Computed values

Compound, Symmetry, Method, Calculated E_gap [eV]
La2Ca9O12, "P-3m1, No. 164", HSE06, 4.88
Au2PdO4, "Fddd, No. 70", HSEsol, 2.17